Computed values

1. stannite-type CdCu2GeTe4: r2SCAN+rVV10 in-plane (ab) electron effective mass 0.19 m_0, conduction-band effective mass along c 0.25 m_0
2. Bi2Cs3Br9 (P-3m1): r2SCAN+rVV10 in-plane (ab) electron effective mass 0.34 m_0, conduction-band effective mass along c 0.74 m_0
3. GaLiSi2O6 clinopyroxene (C2/c): r2SCAN electron effective mass along a direction 7° from [100] 0.43 m_0, effective mass of electrons along the crystallographic b axis 0.46 m_0, electron effective mass me* at 7° from the (001) normal 0.50 m_0
4. GdTeI (Pmmn): r2SCAN+rVV10 effective mass of electrons along the crystallographic b axis 1.3 m_0, electron m* (∥ a) 1.8 m_0, conduction-band effective mass along c 2.8 m_0
5. BaZrS3 (P63/mmc): r2SCAN+rVV10 in-plane (ab) electron effective mass 0.17 m_0, conduction-band effective mass along c 0.26 m_0
6. C11H20Cl3NO3 (P2_1): r2SCAN+rVV10 electron mass 8° off the [10−1] direction 34 m_0, effective mass of electrons along the crystallographic b axis 47 m_0, electron mass 6° off the [101] direction 47 m_0
7. ScNiKF6 (Imma): r2SCAN+U conduction-band effective mass along c 2.7 m_0, effective mass of electrons along the crystallographic b axis 3.9 m_0, electron m* (∥ a) 5.7 m_0
8. V2WBr12 (C2/m): r2SCAN+U+rVV10 effective mass of electrons along the crystallographic b axis 1.0 m_0, electron m* (∥ a) 1.1 m_0, conduction-band effective mass along c 31 m_0
9. Mg2NH (I4_1/amd): r2SCAN in-plane (ab) electron effective mass 0.37 m_0, conduction-band effective mass along c 0.32 m_0
10. WOF3 (C2/m): r2SCAN+U+rVV10 electron mass 19° off the [101] direction 0.21 m_0, electron mass 19° off the [10−1] direction 1.2 m_0
11. BaAsF5 (P-1): r2SCAN electron effective mass me* at 20° from the (001) normal 3.3 m_0, electron mass 19° off the [110] direction 3.7 m_0, electron effective mass along a direction 29° from [100] 9.3 m_0
12. Li2CeS3 (C2/m): r2SCAN effective mass of electrons along the crystallographic b axis 49 m_0, electron m* (∥ a) 50 m_0
13. VLi2F6 (P4_2/mnm): r2SCAN+U in-plane (ab) electron effective mass 13 m_0
14. Na2CN2 (C2/m): r2SCAN effective mass of electrons along the crystallographic b axis 0.59 m_0, electron effective mass along a direction 7° from [100] 0.63 m_0, electron effective mass me* at 7° from the (001) normal 0.94 m_0
15. C10H13BrO4S (P-1): r2SCAN+rVV10 electron effective mass at 21° from the b axis 6.0 m_0, electron mass 14° off the [1−11] direction 9.1 m_0, electron effective mass m* along a direction tilted 25° from the reciprocal axis a* 17 m_0
16. LuGdBa3S6 (R-3c): r2SCAN+rVV10 in-plane (ab) electron effective mass 6.5 m_0, conduction-band effective mass along c 0.36 m_0
17. USr2O2N2 (I4/mmm): r2SCAN in-plane (ab) electron effective mass 47 m_0
18. Pt3Li4O8 (R-3m): r2SCAN in-plane (ab) electron effective mass 1.2 m_0, conduction-band effective mass along c 1.4 m_0
19. Na4Tl3InO8 (R-3m): r2SCAN in-plane (ab) electron effective mass 0.27 m_0, conduction-band effective mass along c 0.31 m_0
20. Na3TeCl7 (Cm): r2SCAN+rVV10 effective mass of electrons along the crystallographic b axis 2.6 m_0, electron effective mass along a direction 4° from [100] 2.8 m_0, electron effective mass me* at 4° from the (001) normal 9.6 m_0
21. low-temperature libethenite (Cu2PO5H): r2SCAN electron effective mass m* along a direction tilted 15° from the reciprocal axis a* 5.7 m_0, effective mass of electrons along the crystallographic b axis 16 m_0, me* at 15° from c 25 m_0
22. TcI4 (P2/c): r2SCAN+rVV10 me* at 4° from c 0.84 m_0, effective mass of electrons along the crystallographic b axis 5.5 m_0, electron effective mass m* along a direction tilted 4° from the reciprocal axis a* 13 m_0
23. Ru2RaO6 (P-31m): r2SCAN in-plane (ab) electron effective mass 18 m_0, conduction-band effective mass along c 3.9 m_0
24. InBr (I41/amd): r2SCAN+rVV10 in-plane (ab) electron effective mass 0.25 m_0, conduction-band effective mass along c 0.35 m_0
25. RbErBeF6 (P21/m): r2SCAN electron effective mass along [101] 0.57 m_0, effective mass of electrons along the crystallographic b axis 0.58 m_0, electron mass 6° off the [10−1] direction 0.63 m_0
26. C17H13ClN4O (P-1): r2SCAN+rVV10 electron mass 7° off the [101] direction 2.7 m_0, electron mass 10° off the [110] direction 21 m_0, electron mass 12° off the [1−1−1] direction 36 m_0
27. Au3BaKH6 (R3): r2SCAN in-plane (ab) electron effective mass 0.55 m_0, conduction-band effective mass along c 1.0 m_0
28. PuHCl4 (P-1): r2SCAN+rVV10 electron effective mass at 17° from the b axis 15 m_0
29. SCl2 (P2_12_12_1): r2SCAN+rVV10 effective mass of electrons along the crystallographic b axis 0.93 m_0, electron m* (∥ a) 4.5 m_0, conduction-band effective mass along c 6.0 m_0
30. PaHoBa2Sb4 (P2/m): r2SCAN+rVV10 electron mass 3° off the [101] direction 0.29 m_0, effective mass of electrons along the crystallographic b axis 0.31 m_0, electron mass 6° off the [10−1] direction 1.3 m_0
31. AuAsSe (Pca2_1): r2SCAN+rVV10 conduction-band effective mass along c 0.20 m_0, electron m* (∥ a) 0.39 m_0, effective mass of electrons along the crystallographic b axis 0.63 m_0
32. La3AsO3 (R-3): r2SCAN in-plane (ab) electron effective mass 0.49 m_0, conduction-band effective mass along c 1.0 m_0